DFT results

GGA-PBEsol gives HfNbN (#129) a density of states N(E) averaged over approximately EF ± 0.4 eV of 0.486 states/eV per atom.

GGA-PBEsol gives BaSr3Pd (#221) a density of states N(E) averaged over approximately EF ± 0.4 eV of 0.856 states/eV per atom, a Hill-averaged shear modulus GH of 10.95 GPa, an E_Hill of 27.80 GPa, a C11 of 37.93 GPa, a C12 of 11.21 GPa and a C44 of 9.58 GPa.

GGA-PBEsol gives SrIr2Zn (#166) a density of states N(E) averaged over approximately EF ± 0.4 eV of 0.701 states/eV per atom.

r2SCAN meta-GGA predicts that Ca2CoC (#122) has a density of states N(E) averaged over approximately EF ± 0.4 eV of 0.584 states/eV per atom.

r²SCAN+SOC gives Sc3Ru2Ir (#164) a density of states N(E) averaged over approximately EF ± 0.4 eV of 0.595 states/eV per atom.

GGA-PBEsol gives the point defect Rh_Co in Zr2CoNiSb2 (#43) (site fraction 1/4) a density of states N(E) averaged over approximately EF ± 0.4 eV of 0.478 states/eV per atom.

GGA-PBEsol gives a neutral Al interstitial in Ga7AlN6P2 (P3m1) (48-atom cell) a density of states N(E) averaged over approximately EF ± 0.4 eV of 0.077 states/eV per atom.

TPSS predicts that Nb2Si2BiSb (#99) has a density of states N(E) averaged over approximately EF ± 0.4 eV of 0.275 states/eV per atom.